1. Si-rich a-SiN:H with 13 at.% H (Si52N56H16 model), reaction Si-H + H2 → Si-H + H2 of one molecule with one Si-H bond, at one 1.5 Å bond picked for a low transition state, with the attacked Si bonded to 1 H, 1 N and 2 Si, and the leaving H to 1 Si: rev-vdW-DF2 on r²SCAN+rVV10 geometries (remark: not checked against measurements; the glass is a bond-switching model) energy of the pre-reaction complex relative to the gas-phase molecule and the bare glass 1.37 eV